Simulation summary

We ran DFT-PBEsol on the (100) facet of orthorhombic MnAs (manganese monoarsenide) in Pnma (film thickness 10.8 Å) and found that its magnetic moment is 1.2 μB/atom.
When a (110)-oriented monoclinic K₂MgMnF₆ surface in C2/m (film thickness 9.3 Å) is calculated with DFT (LDA), the magnetic moment is 0.5 μB/atom.
We ran DFT (LDA) on the (001) facet of cubic MnS (manganese monosulfide) in Fm-3m (film thickness 7.4 Å) (remark: not the ground state) and found that its magnetic moment is 1.8 μB/atom.
We ran DFT-PBE on a (100)-oriented monoclinic IrCo₂Ni surface in P2₁/m (film thickness 10.3 Å) and found that its magnetic moment is 1.2 μB/atom.